First-principles data

the ordered Ba₀.₇₅Ca₀.₂₅Si₂(01-12) surface (space group R32) was studied in r²SCAN (remark: perhaps lowered by a distortion), where its surface energy γ equals 0.79 J/m2.

Within G₀W₀@r2SCAN, Bi₂Ba (space group Cmcm) (start: r²SCAN) is found to have a G0W0 electron lifetime at 2 eV of 7.2 fs, a mean free path for inelastic scattering of 2 eV electrons at the G0W0 level of 4.6 nm, a G0W0 hole lifetime at 2 eV of 5.2 fs, a G0W0 hole inelastic mean free path at 2 eV of 2.1 nm and a mean free path for inelastic scattering of 5 eV electrons at the G0W0 level of 1.3 nm.

Within HSE06, NaZnSO₄F (space group C2/c) is found to have a computed lowest direct bandgap of 6.88 eV.

Within r2SCAN+U, NaFeW2O8 (space group P2/c) is found to have a bulk elastic modulus of 100 GPa.

Within r²SCAN, BaMnPF (space group P4/nmm) (anion: P) is found to have an energy change on hydrolysis to give PH₃ of -0.35 eV per H₂O.

Within r2SCAN+U, MgFeTiP₃O₁₂ (space group R3c) is found to have a MFP above which phonons contribute half of κL at room temperature from the Boltzmann transport equation with r²SCAN+U of 35.2 nm and a relative weight of four-phonon processes in the scattering of heat-conducting phonons at room temperature (r2SCAN+U Boltzmann transport) of 15.5 %.

Within DD-RSH-CAM with spin-orbit coupling, Sr₆ScGaB₆O₁₈ (space group R-3) is found to have a computed DD-RSH-CAM minimum direct gap minus fundamental gap of 0.09 eV.

Within Meep, on r2SCAN, CoSr₂O₄ (space group I4/mmm) is found to have a wire grid polarizer contrast ratio at 248 nm of 9.9 dB and an optical transmission through the wire-grid polarizer (WGP) at 248 nm of 61 %.

Within r²SCAN, CoErC (space group P4₂/mmc) is found to have a ρ of 8.94 g/cm³, an E_hull (compound itself excluded from the hull) of -46 meV atom⁻¹ and a density of states at the Fermi energy of 0.27 per eV per atom.

Within r²SCAN, ordered Ta₀.₅Nb₀.₅CuAl (space group Amm2) is found to have a bulk elastic modulus of 177 GPa.

Within HSE06+D3, thorium oxyselenide (space group P4/nmm) is found to have a formation energy of -3.21 eV/atom.

Within Boltzmann equation in r2SCAN, GaLa₂P (space group Cmcm) is found to have an off-diagonal fraction κOD/κL at room temperature (BTE, r2SCAN) of 1.67 % and an average relative linewidth ⟨Γ/ω⟩ at room temperature from the r2SCAN phonon Boltzmann equation of 1.46 %.

Within r²SCAN, CaGeF₆ (space group Fm-3m) is found to have a ρ of 2.85 g/cm³, an E_hull (compound itself excluded from the hull) of 7 meV atom⁻¹ and a crystal binding energy relative to isolated atoms of 4.67 eV/atom.

Within harmonic phonons in HSE06 (as a correction to r2SCAN's), barium yttrium oxide (space group Pnma) is found to have a one-dimensional root-mean-square displacement of oxygen at 298 K (HSE06) of 0.082 Å and a HSE06 oxygen phonon band center of 359 cm-1.

LaPd5 (space group P6/mmm) was studied in r²SCAN, where its net magnetic moment μ equals 0.00 Bohr magnetons per atom.

V₃PrBa₂O₁₁ (space group P2₁/c) was studied in r2SCAN+U (remark: 4f moments left out), where its net magnetic moment μ equals 0.00 Bohr magnetons per atom.

MoLu₂O₆ (space group C2/c) was studied in HSE06, where its computed lowest direct bandgap equals 3.19 eV.

Within r²SCAN, M'-type yttrium tantalate is found to have a phonon thermal conductivity κph in the direction where it is highest, from the Boltzmann equation with r2SCAN at room temperature of 7.90 W/m-K.

Within Boltzmann equation in PET-MAD, on a structure that the potential relaxed and DFT didn't, RhLaSe₃ (space group Pnma) (temperature: 300, grain: 10) is found to have an average phonon thermal conductivity at room temperature from Boltzmann transport with an ML potential of 4.28 W/m-K, a BTE-calculated κ_latt in the direction of easiest heat flow at room temperature (ML interatomic potential) of 7.66 W/m-K, a lattice thermal conductivity along the least conductive direction at room temperature (BTE, machine-learned potential) of 2.17 W/m-K, a κph anisotropy ratio (max/min, 300 K, MLFF + BTE) of 3.53, an orientation-averaged phonon thermal conductivity at room temperature excluding phonon-isotope scattering (BTE with MLIP force constants) of 4.37 W/m-K and a mean ratio of phonon linewidth to phonon frequency at room temperature from the Boltzmann equation with MLIP force constants of 0.79 %.

Cd₂OS (space group I-42d) was studied in HSE06, where its computed lowest direct bandgap equals 1.32 eV.

Ti₆ON₅ (space group C2/m) was studied in r²SCAN, where its r2SCAN electron-phonon resistivity at room temperature in the lowest-resistivity direction, including any SOC correction equals 31.57 uOhm cm.

AlNi₃Li₂O₆ (space group C2) was studied in HSE06, on the structure from r2SCAN+U, where its high-frequency relative permittivity equals 4.73.

Within r²SCAN, GdCN₂Cl (space group P2₁/m) is found to have a rigidity modulus of 41 GPa and a modulus of elasticity in tension of 106 GPa.

Within r²SCAN, stillwellite-type barium borophosphate is found to have a rigidity modulus of 47 GPa and a modulus of elasticity in tension of 119 GPa.